Crystal & Theory & Remark & Schottky barrier Φ$_{n}$ [eV] & Schottky barrier Φ$_{p}$ [eV] \\
\hline
CoSi2 on Si(110), with segregated As & r2SCAN with HSE06 band edges & this method failed its lab check & 0.35 & 0.77 \\
BAs(110)–ZrN interface & r2SCAN with HSE06 band edges & this method failed a lab check: a barrier's change between two contacts on one III–V crystal; this method failed a lab check: a barrier's change between two nitrides or other such compounds on Si or Ge & 1.37 & 0.39 \\
monolayer SnSe/Ca$_{2}$N & r2SCAN+rVV10 with HSE06 band edges & the sheet didn't stay whole; this method failed a lab check: a barrier's change between two contacts, against spectra & 0.636 & 0.909 \\
AlN(0001)–NiBi$_{2}$ interface & r2SCAN with HSE06 band edges & this method failed its lab check & 2.08 & 3.52 \\